First-principles data

We ran r²SCAN on Tc₂Cr₂Ti₃ in R3̄m and found that its net magnetic moment μ is 0.00 μB per atom. When the Y₃Ge₈(116) surface in Immm is calculated with r²SCAN, the surface energy γ is 0.82 J m-2. We ran r²SCAN on ZnCo₃N in Pm3̄m and found that its mass per unit volume is 8.27 g cm⁻³, its energy above the lowest-energy combination of other phases is -24 meV per atom, its cohesive energy Ec is 4.14 eV per atom and its DOS at the Fermi level is 0.50 per eV per atom. We ran r2SCAN+rVV10 on NaBaHO in F-43m and found that its cell volume per atom is 18.4 Å3/atom. When Be₂Zn₂CdS₅ in P2₁ is calculated with r2SCAN+rVV10, the bulk modulus B0 is 83 GPa. When Nb₃Hf₅Sc₂C₁₀ in C2/m is calculated with r²SCAN, the shear modulus is 193 GPa and the Young's modulus E is 460 GPa. When Co₂Ni₃BaO₁₀ in C2/m is calculated with HSE06, the cell volume per atom is 13.0 Å3/atom. When Ag₃Ge₂Si₃P₆ in I4̄3m is calculated with r²SCAN, the mass per unit volume is 4.60 g cm⁻³, the energy above the lowest-energy combination of other phases is -35 meV per atom and the cohesive energy Ec is 3.77 eV per atom. We ran r2SCAN+rVV10 on ScO(NO3) in I4/m and found that its mass per unit volume is 2.73 g cm⁻³, its energy above the lowest-energy combination of other phases is 75 meV per atom and its cohesive energy Ec is 5.14 eV per atom. We ran r²SCAN on Bi₂CaO₆ in P321 and found that its mass per unit volume is 7.17 g cm⁻³, its energy above the lowest-energy combination of other phases is 18 meV per atom and its cohesive energy Ec is 4.12 eV per atom. We ran r²SCAN on Hf3Au2N2 in Pmmn and found that its cell volume per atom is 14.8 Å3/atom. We ran r2SCAN+rVV10 on the Al₂GaInSb₄(102) surface in I4̄2m and found that its ionization potential is 4.94 eV.